With r2SCAN+U+rVV10, we obtain for the (001) surface of MnCrTeO6 (space group P21212) a specific surface energy of 0.25 J m-2. With r2SCAN+rVV10, we obtain for the (118) face of MgZn₄O₅ (space group No. 119) a specific surface energy of 1.62 J m-2. With r²SCAN, we obtain for the (321) face of Fe₈Co (space group No. 139) a specific surface energy of 2.73 J m-2. Calculations on the (100) face of In₂AlN₃ (space group No. 44) with r2SCAN+rVV10 yield a specific surface energy of 1.90 J m-2. With r²SCAN, we obtain for the (111̄) face of Zn₂Sn₂AsP₃ (space group No. 5) a specific surface energy of 0.78 J m-2. Calculations on the (211) face of cubic V₃Si with r²SCAN yield a specific surface energy of 2.49 J m-2. Calculations on the (101) surface of Sr3P4 (space group Fdd2) with r2SCAN+rVV10 yield a specific surface energy of 0.78 J m-2. Calculations on the (201) face of SrCd₃O₄ (space group No. 65) with r²SCAN yield a specific surface energy of 0.59 J m-2. With r²SCAN, we obtain for the (100) face of InGaN₂ (space group No. 26) a specific surface energy of 1.63 J m-2. With r²SCAN, we obtain for the (213̄0) face of GdFeNi₄ (space group No. 187) a specific surface energy of 2.02 J m-2. With r²SCAN, we obtain for the (010) face of Bi₃VO₇ (space group No. 2) (remark: perhaps lowered by a distortion) a specific surface energy of 0.41 J m-2. Calculations on the (010) face of MgNiIn (space group No. 70) (spin-unpolarized) with GGA-PBEsol yield a specific surface energy of 1.26 J m-2. With r2SCAN+rVV10, we obtain for the (110) face of Hg₈Cd₃TiTe₁₂ (space group No. 1) a specific surface energy of 0.31 J m-2. With r2SCAN+rVV10, we obtain for the (123̄2) face of Ca₂Pd₃Cu (space group No. 166) a specific surface energy of 1.44 J m-2. With r²SCAN, we obtain for the (101̄1) face of hexagonal ZrO (space group No. 189) a specific surface energy of 1.68 J m-2. Calculations on the (101̄7) face of SrHf(BO₃)₂ (space group No. 148) with r²SCAN (remark: perhaps lowered by a distortion) yield a specific surface energy of 0.83 J m-2. Calculations on the (0001) surface of Y2Al3Si (space group R-3m) with r²SCAN yield a specific surface energy of 1.29 J m-2. Calculations on the (111) surface of thortveitite-type Sc2Ge2O7 (space group C2/m) with r²SCAN yield a specific surface energy of 1.13 J m-2. Calculations on the (001) face of NbMo₄Si₃ (space group No. 140) with r²SCAN yield a specific surface energy of 2.23 J m-2. Calculations on the (010) face of Fe₅Ni₃ (space group No. 65) with r²SCAN yield a specific surface energy of 2.50 J m-2. With r2SCAN+rVV10, we obtain for the (122) face of PbZrO₃ (space group No. 38) a specific surface energy of 1.33 J m-2. Calculations on the (001) face of Zr₃Te₂ (space group No. 139) with r²SCAN yield a specific surface energy of 0.07 J m-2. Calculations on the (301) face of Sr₄Ca₁₁VO₁₆ (space group No. 139) with r²SCAN (remark: may be polar) yield a specific surface energy of 0.96 J m-2. Calculations on the (011̄8) face of MgCdTe₂ (space group No. 160) with r²SCAN yield a specific surface energy of 0.33 J m-2. Calculations on the (110) face of EuAu₂Hg (space group No. 63) with r²SCAN yield a specific surface energy of 0.52 J m-2. Calculations on the (001) face of PaGeAs (space group No. 139) with r²SCAN yield a specific surface energy of 0.85 J m-2. With r2SCAN+rVV10, we obtain for the (130) face of CsI₇ (space group No. 63) a specific surface energy of 0.12 J m-2. With r²SCAN, we obtain for the (111) face of Sr₂CuO₂Se (space group No. 123) a specific surface energy of 0.87 J m-2. Calculations on the (103) face of NdZrIr (space group No. 129) with r²SCAN yield a specific surface energy of 1.34 J m-2. With r²SCAN, we obtain for the (001) face of HfTaSe (space group No. 129) a specific surface energy of 0.08 J m-2. With r²SCAN, we obtain for the (331) surface of ScPt7 (space group Fm-3m) a specific surface energy of 1.93 J m-2. Calculations on the (101̄) face of Sr₂GeO₄ (space group No. 14) with r²SCAN yield a specific surface energy of 0.81 J m-2.